First-principles data

Within r²SCAN with half a core hole, an O atom (neighbours In at 2.09 Å (which has 6 O), In at 2.09 Å (6 O), In at 2.16 Å (6 O)) in amorphous InGaZnO4 with a low mass density of 5.53 g cm⁻³ (melt-quench model no. 3, without defects, 1 eV smearing, energy calibration from the experimental ZnO peak position) (remark: not checked against measurements; a learned potential made the glass) is found to have an O K-edge XAS peak cross-section (1st of 3 peaks) of 1.48 Mb, a σ_peak (O K-edge, 2nd of 3 peaks) of 0.97 Mb and an O K-edge XANES peak cross-section (peak 3 of 3) of 0.43 Mb.
*Al(CH3CH(CH2)CH3)3Cl → *Al(CH3CH(CH2)CH3)2Cl + *CH3CH(CH2)CH3 on Al3Ta(110) (Al-terminated) was studied in optB88-vdW//rev-vdW-DF2 (remark: this method puts whole depositions too far uphill; a pose with a barely broken bond is lower), where its ΔEr (each adsorbed species calculated separately) equals -0.34 eV.
Within r2SCAN meta-GGA, an O atom (bonded to 1 In and 3 Zn; to 1 In, 1 Ga and 2 Zn without the defect; 2.70 Å from the defect) at an O vacancy holding one H (charge +1; as H on metal; the missing O was bonded to 1 In, 1 Ga and 2 Zn; nearest metals Zn at 1.9 Å, Ga at 1.9 Å, In at 2.2 Å, Zn at 2.4 Å and In at 3.4 Å) in a-In–Ga–Zn–O with cation ratio In:Ga:Zn = 1:1:2 (remark: not checked against measurements; a learned potential made the glass; without the cell's charged background, about 0.2 eV higher per unit of positive charge; with the core hole its sign may differ) is found to have an initial-state O 1s core-level shift (CLS) from the mean O binding energy in the defect-free film of 0.00 eV and an initial-state chemical shift of the O 1s XPS binding energy from the same atom's defect-free value of 0.18 eV.
An In atom (bonded to 6 O; 3.62 Å from the defect) at an O vacancy holding one H (charge +1; as H on metal; the missing O was bonded to 3 In; nearest metals In at 1.6 Å, In at 2.2 Å, In at 2.4 Å, In at 3.1 Å and In at 3.8 Å) in am-In2O3 was studied in r2SCAN meta-GGA (remark: such values missed their lab check, which had only other elements; a learned potential made the glass; includes a lasting rearrangement of the glass), where its C_Q(¹¹⁵In) equals 203 MHz and its asymmetry parameter of the nuclear quadrupole interaction equals 0.52.
the gas-phase reaction HfCl4(py) → HfCl4 + pyridine (py: pyridine) was studied in a collision-limit estimate on PBE0-D3(BJ) (remark: not checked against measurements), where its log10 of the upper-bound first-order rate constant (s⁻¹) in the high-pressure limit at 200 °C equals 7.6, its log10 of the upper-bound first-order rate constant (s⁻¹) in the high-pressure limit at 300 °C equals 9.4 and its log10 of the upper-bound first-order rate constant (s⁻¹) in the high-pressure limit at 400 °C equals 10.6.
epsilon-NNi3 (r2SCAN lattice parameters and atomic positions) was studied in LAK, where its areal ballistic conductance for transport normal to the (0001) plane equals 0.665 ×10¹⁵ S/m², its areal ballistic conductance for transport normal to the (10-10) plane equals 0.409 ×10¹⁵ S/m², its areal ballistic conductance for transport normal to the (11-20) plane equals 0.411 ×10¹⁵ S/m² and its areal ballistic conductance for transport normal to the (10-11) plane equals 0.546 ×10¹⁵ S/m².
a free-standing (-111) slab of monoclinic (P21/c) HfO2 with 6 cation layers (bare, doped with 1 La for Hf and 1 F for O per 44 Å² cell, dopants in the outermost cation layer) was studied in r²SCAN+rVV10 (remark: this method missed its lab check), where its energy change on moving La from the middle of the film to the given site (negative if favorable) equals -2.795 eV per La.
H_i in a-In-Ga-Zn-O (In:Ga:Zn = 1:4:1) (174-atom supercell, sample 5, EF at the CBM, referenced to ½H2) was studied in r2SCAN meta-GGA (remark: a learned potential made the glass; the activation energy is too high, to judge by measurements), where its formation energy of the most stable site plus percolation barrier for migration, charge +1 equals 0.43 eV.